Computed values

Br2Mo in P2_1/c by r²SCAN+U+rVV10 -> shear modulus 9 GPa, Young's modulus 26 GPa
RhSbSi in C2/m by r²SCAN+rVV10 -> volume 19.0 Å³ per atom